a 4-layer stack of H-MoTe2 in AbA BaB AbA BaB stacking, sites lettered from the bottom, anions in capitals
functional: optB86b-vdW
remark: not checked against measurements
mean electrostatic potential at the atomic positions in layer 2 referenced to that in layer 1 (bottom layer counted first): 9.0 mV
mean electrostatic potential at the atomic positions in layer 3 referenced to that in layer 2 (bottom layer counted first): 0.0 mV
mean electrostatic potential at the atomic positions in layer 4 referenced to that in layer 3 (bottom layer counted first): -9.0 mV

4-layer stack of BN in Ab Ca Ab Ba stacking, stacking notation starts at the bottom, capitals mark anions
functional: DFT-LDA
remark: not checked against measurements
mean electrostatic potential at the atomic positions in layer 2 referenced to that in layer 1 (bottom layer counted first): -126.4 mV
mean electrostatic potential at the atomic positions in layer 3 referenced to that in layer 2 (bottom layer counted first): 140.1 mV
mean electrostatic potential at the atomic positions in layer 4 referenced to that in layer 3 (bottom layer counted first): -12.7 mV

stack of 7 MoS2 monolayers arranged as AbA BcB CaC AbA BcB CaC AbA, stacking notation starts at the bottom, capitals mark anions
functional: HSE06 on r2SCAN+rVV10 geometries
remark: not checked against measurements
mean electrostatic potential at the atomic positions in layer 2 referenced to that in layer 1 (bottom layer counted first): -43.0 mV
mean electrostatic potential at the atomic positions in layer 3 referenced to that in layer 2 (bottom layer counted first): -51.4 mV
mean electrostatic potential at the atomic positions in layer 4 referenced to that in layer 3 (bottom layer counted first): -52.0 mV
mean electrostatic potential at the atomic positions in layer 5 referenced to that in layer 4 (bottom layer counted first): -52.2 mV
mean electrostatic potential at the atomic positions in layer 6 referenced to that in layer 5 (bottom layer counted first): -52.1 mV
mean electrostatic potential at the atomic positions in layer 7 referenced to that in layer 6 (bottom layer counted first): -56.8 mV

AbA-CaC-AbA polytype of 3-layer WS2, stacking notation starts at the bottom, capitals mark anions
functional: DFT-LDA
remark: not checked against measurements
mean electrostatic potential at the atomic positions in layer 2 referenced to that in layer 1 (bottom layer counted first): 89.8 mV
mean electrostatic potential at the atomic positions in layer 3 referenced to that in layer 2 (bottom layer counted first): -89.8 mV